Computed values

[rev-vdW-DF2] the reaction MoO(NH3)* → Mo(NH3)* + O* on Mo/N-terminated β-Mo2N(001): stretched Mo-O bond length in the TS geometry (bond breaking) = 2.99 Å, abs(ν_imag) at the TS, rigid slab = 55 cm⁻¹, net atomic Bader charges summed over the adsorbate in the transition state = -0.56 e, change in forward activation energy on including zero-point energy = -0.03 eV
[transition-state theory on ωB97M-V//r2SCAN+rVV10] Si(100)-(2×1) with H-Si-Si-H surface dimers (one H per dimer atom), reaction GeH4 → GeH3* + H* (opening one of the surface's Si-Si bonds), 1.18 nm² cell, gas at 10 Pa (remark: r2SCAN+rVV10 missed its lab check on sticking probabilities): base-10 logarithm of the per-site net rate in s⁻¹ at 150 °C, assuming no competing reactions = -26.5, base-10 logarithm of the per-site net rate in s⁻¹ at 250 °C, assuming no competing reactions = -20.9, base-10 logarithm of the per-site net rate in s⁻¹ at 350 °C, assuming no competing reactions = -17.1, base-10 logarithm of the per-site net rate in s⁻¹ at 450 °C, assuming no competing reactions = -14.4
[ωB97M-V//ωB97X-D3(BJ)] dissociation of gaseous Ni(CO)₃(PF₃) into Ni(CO)₃ and PF₃ (remark: not checked against measurements): bond dissociation energy (BDE) at 0 K = 1.07 eV
[BEEF-vdW on rescaled rev-vdW-DF2 geometries] W(110) with one W atom 2.2 Å below the surface replaced by S (remark: the same calculation in rev-vdW-DF2 missed its lab check on pure metals): formation energy of substitutional S on the W site relative to H₂S(g) − H₂(g) and W(s) = 2.60 eV, E_segr from a like site at 4.4 Å depth to this site (negative if exothermic) = 0.08 eV
[HSE06 hybrid DFT] monoclinic As2Se3 in P21/c, interstitial Al (remark: this charge state isn't settled): nearest-neighbour Al–Se distance, charge state +3 = 2.50 Å, nearest-neighbour Al–Se distance, charge state +1 = 2.35 Å
[ωB97M-V/C-PCM//B3LYP-D4] aqueous-phase reaction between HF and GeCl(OH)₃ forming HCl and GeF(OH)₃, undissociated molecules at 1 mol/L in pure water, no explicit solvent (remark: checked against only a few measurements): change in Gibbs energy on reaction at 25 °C = 2.9 kJ/mol
[HSE06 hybrid DFT] doubly H-occupied O vacancy in amorphous indium gallium zinc oxide (In:Ga:Zn = 3:2:1) (remark: a learned potential made the glass; not checked against measurements; in r2SCAN it would probably ionise first at some sites): site-to-site variation (standard deviation) of the lowest single-step migration energy, H moving among metals at charge 0 = 0.33 eV, standard deviation σ among sites of the smallest one-hop energy barrier for converting two metal-bonded hydrogen atoms into one metal-bonded hydrogen atom and a hydroxyl at charge 0 = 0.50 eV
[r2SCAN meta-GGA] AlRh in Pm-3m, cubic, free-standing 3.01 nm thick (111) film, 35 atomic layers, both faces Al-terminated, 300 K, current along [10-1], by projection on atomic spheres: proportion of the total ballistic conductance G_bal in atomic plane 7 from the top (a plane of aluminum) = 0.5 %, proportion of the total ballistic conductance G_bal in atomic plane 8 from the top (a plane of rhodium) = 4.5 %, proportion of the total ballistic conductance G_bal in atomic plane 9 from the top (a plane of aluminum) = 0.4 %, proportion of the total ballistic conductance G_bal in atomic plane 10 from the top (a plane of rhodium) = 4.6 %, proportion of the total ballistic conductance G_bal in atomic plane 11 from the top (a plane of aluminum) = 0.4 %, proportion of the total ballistic conductance G_bal in atomic plane 12 from the top (a plane of rhodium) = 4.9 %